Hg3In2O6 [C2/m], non-spin-polarized; r2SCAN; ρ 8.63 g/cm3; cohesion energy 3.07 eV atom⁻¹
Cs2CuPdCl5 [P4/mmm], (101) facet; r2SCAN; ionization energy 4.62 eV
RbMgBi [P4/nmm], (001) facet; r²SCAN+rVV10; specific surface energy 0.18 J/m2
GaAlN2 [P3m1]; r²SCAN+rVV10; bulk modulus B0 207 GPa
MgZn2Te3O12 [P4/m]; PBEsol; ΔEf -1.26 eV atom⁻¹
Sr2BiAlO6 [Fm-3m]; HSE06; calculated minimum direct band gap 1.89 eV
ScHf6TiN10 [Cm]; r2SCAN; net magnetic moment μ 0.00 μ_B/atom
CaYGaGeO6 [P21]; r²SCAN+rVV10; cell volume per atom 10.6 Å^3/atom
YSiTe3 [R-3]; r2SCAN; cell volume per atom 34.9 Å^3/atom
Nd3TaN4 [C2/c], (221) facet; r2SCAN (remark: on (221), N next to Nd, H to N); r2SCAN final-state (FS) energy of NH3 split into neighbouring adsorbates -1.41 eV
Pt3AlGeSi [P21/c]; r2SCAN; shear modulus 72 GPa; Young's modulus E 190 GPa
Ba4Ga6O13 [I-43m]; r2SCAN; ρ 4.52 g/cm3; formation energy with respect to competing phases 67 meV atom⁻¹; cohesion energy 5.14 eV atom⁻¹
YSc3O6 [Ia-3], (111) facet; r2SCAN; ionization energy 6.07 eV
Na7AuSi4O12 [P1]; r2SCAN; cell volume per atom 13.2 Å^3/atom
LiAl5Sb4Te2 [C2]; r2SCAN; ρ 4.14 g/cm3; formation energy with respect to competing phases 38 meV atom⁻¹; cohesion energy 3.28 eV atom⁻¹
RbZr2S3 [P-3m1], (0001) facet; r2SCAN; work function φ 2.03 eV
Zn15PbSn8Si8P32 [P-4]; r²SCANh; calculated band-gap energy 0.63 eV
CsGaSb4 [Pnma]; r2SCAN; bulk modulus B0 24 GPa
Ta3C [R-3m], (10-14) facet; r2SCAN; work function φ 4.44 eV
NiAl6TiO12 [R3c], (01-12) facet; r2SCAN (remark: may be polar); specific surface energy 1.92 J/m2
Sm18Si4As17 [R-3m]; r2SCAN; ΔEf -1.59 eV atom⁻¹
Li4GaAl3O8 [P1]; r2SCAN; bulk modulus B0 99 GPa
Y3Hf5N9 [Cm], (100) facet; r2SCAN; specific surface energy 1.39 J/m2
RbLaTi2O6 [Pm-3m]; r²SCAN+rVV10; bulk modulus B0 194 GPa
Ba4Ta2S9 [C2/c]; r2SCAN; net magnetic moment μ 0.00 μ_B/atom
NdZnAsO [P4/nmm]; r2SCAN; cell volume per atom 18.4 Å^3/atom
Pb2Si2O7 [C2], (001) surface; r2SCAN; specific surface energy 0.91 J/m2
Cd15ZnSe16S16 [R3]; G0W0 with spin-orbit coupling; calculated band-gap energy 2.01 eV
In3Bi [I-42d]; r²SCAN+rVV10; calculated band-gap energy 0.00 eV
Mn6Fe2NbN9 [C2/m]; r2SCAN; cell volume per atom 9.4 Å^3/atom
Rb4Nb9O16 [Cm], (001) facet; r2SCAN; specific surface energy 0.17 J/m2
copper(II) chromite [I41/amd], (001) facet; r²SCAN+U (remark: may be polar); specific surface energy 1.34 J/m2